First-principles data

Task: estimate the EV93 result for ordered MgS0.4Se0.2Te0.4 (space group C2/m).
Answer: calculated energy gap 0.92 eV

Q: What does evGW0@PBEsol give for γ-PbGe4O9 ([100] axis strained uniaxially by +3.6%)?
A: The calculated minimum direct energy gap is 5.491 eV.

Q: What does r²SCAN give for Zn6S3Se2Te (space group R3m)?
A: The E_form is -0.82 eV/atom.

Q: What does DD-RSH-CAM give for nitronium nitrate (N2O5) (space group P63/mmc) (at a pressure of 1 GPa)?
A: The calculated energy gap is 6.00 eV.

Q: What does HSE give for CoNiAg2 (space group P-6m2) (remark: doubtful: the cell isn't fully relaxed)?
A: The calculated energy gap is 0.00 eV.

Task: estimate the N12 result for BaMgAgGa (space group R3m) ([0001] axis strained uniaxially by +2.4%).
Answer: mean atomic volume 28.0 Å^3/atom

Task: estimate the LDA result for C8H5BrN2O6 (space group P-1) (remark: doubtful: it includes the strain energy of another functional's geometry).
Answer: E_form -0.35 eV/atom

Q: What does EAM (force field) give for Ni5Cu2Au2 (space group Immm) (+2% biaxial strain in the (001) plane)?
A: The E(ε) − E(0) is 5.925 meV atom⁻¹ and the average of the two in-plane principal stresses (tension taken as positive) is 3.674 GPa.